Task: estimate the ωB97M-V/C-PCM//B3LYP-D4 result for the aqueous cleavage of the Si-N bond of Si(SiH3)(NH2)2-NHSiH3 (a cluster model of silicon-rich nitride) by water (helped by H3PO4) (3 additional explicit water molecules, 1 M etchant, associative mechanism) (remark: this method missed its lab check).
Answer: free energy of adduct intermediate IM3 with respect to the isolated reactants at 25 °C 1.4 kJ/mol, ΔG of adduct intermediate IM4 with respect to the separate reactants at 25 °C -13.1 kJ/mol, Gibbs free energy at 25 °C of the fifth transition structure (breaking Si–N bond) referenced to the infinitely separated reactants -18.9 kJ/mol and ΔG of the product complex vs. separated reactants (25 °C) -70.8 kJ/mol

Q: What does rev-vdW-DF2 give for the reaction Rh(hfac)(CO)2* + O* → Rh(CF3C(O)CC(CF3)O)(CO)2* + OH* on Rh(111) (hfac: hexafluoroacetylacetonate) (remark: this method missed its lab check)?
A: The E$_{act}$ vs. separately adsorbed reactants is 1.87 eV.

Q: What does r²SCAN with spin–orbit coupling + Boltzmann transport with a constant mean free path give for YHg3 (P63/mmc) (r2SCAN structure) (remark: not checked against measurements)?
A: The orbital MR (B ⊥ I, Bλ = 100 T nm, three-axis average) is 2.2 %, the orbital MR (B ⊥ I, Bλ = 1000 T nm, three-axis average) is 60 %, the orbital LMR at B × MFP = 100 T nm (mean of three axes) is 0.82 % and the orbital LMR at B × MFP = 1000 T nm (mean of three axes) is 17 %.

Q: What does r²SCAN+rVV10 give for B substituting for Si at the coincidence interface of C54 TiSi2(001) with two sheets of graphene (substituting on the most compressed Si site, one solute atom per 0.59 nm², matched at 1:4 surface cells, rotated by 0.1°, graphene strained by -2.8% and -3.4%, with a the shortest axis and c the longest) (remark: not checked against measurements; an idealized interface, with no sites tried inside the graphene)?
A: The E$_{seg}$ vs. substitutional solute in bulk TiSi$_2$ (E$_{seg}$ < 0: segregation favored) is -0.41 eV.